Computed values

copper antimony disulfide (CuSbS2) in R3m, at 2 GPa / DFT (PBEsol) / DOS near EF (about ±0.2 eV): 0.556 states/eV per atom / avg. Fermi velocity vF: 4.949 10⁵ m/s
TiMo2N3 in P-3m1, +4.5% shear strain between [0001] and [11-20] / DFT (PBE) / DOS near EF (about ±0.4 eV): 0.407 states/eV per atom / strain energy: 15.98 meV per atom / shear stress τ: 11.30 GPa